First-principles data

With PBEsol, we obtain for NiHfSiAs in P4/nmm a density of 9.402 g/cm³, a mean distance to the nearest neighbour of 2.513 Å, a lattice constant a of 3.645 Å, a lattice constant c of 9.043 Å and a mean distance from the Ni site to its 8 nearest neighbours of 2.475 Å.